| Formula | Space group | Case | Method | Remark | Highest optical phonon frequency at Γ [cm-1] |
|---|---|---|---|---|---|
| cubic CuPd2Mn | Fm-3m | - | PBEsol | without LO-TO splitting | 225 |
| monoclinic CdCu2SiSSe3 | Cm | - | LDA | without LO-TO splitting | 464 |
| orthorhombic Mg2GeZnO4 | Pmm2 | on the lattice of Mg2SnZnO4 | r²SCAN | without LO-TO splitting | 574 |
| trigonal TiMo2S3Se3 | P3m1 | on the lattice of Hf2TiS3Se3 | r²SCAN+rVV10 | without LO-TO splitting | 324 |
| tetragonal ScK2F5 | P4/mmm | - | PET-MAD-S 1.6 (machine-learned potential) | without LO-TO splitting | 561 |
| tetragonal SnSi2 | I4_1/amd | - | r²SCAN | without LO-TO splitting | 437 |
| Zn3In2O6 | R3m | - | PBEsol | without LO-TO splitting | 700 |
| YPdHgGe2 | I-4m2 | on the lattice of YPdZnGe2 | PBEsol | without LO-TO splitting | 337 |
| orthorhombic Cd2BeO3 | Imm2 | -0.8% biaxial strain in the (001) plane | MACE-MPA-0+D3(BJ) (machine-learned potential) | without LO-TO splitting | 731 |
| orthorhombic HZnOF | Pnma | - | r²SCAN | without LO-TO splitting | 3689 |
| ReAg8 | I4/mmm | on the lattice of RePt8 | r²SCAN | without LO-TO splitting | 202 |
| tetragonal RuTi4 | I4/m | on the lattice of Zr4Ru | PBEsol | without LO-TO splitting | 200 |